Computed values

We ran PBEsol on Pd3Au2Hg2Cd4 (space group No. 65) and found that its theoretical band gap is 0.00 eV. We ran G0W0 with spin-orbit coupling on CdGeO3 ilmenite (space group R-3) and found that its theoretical band gap is 3.74 eV.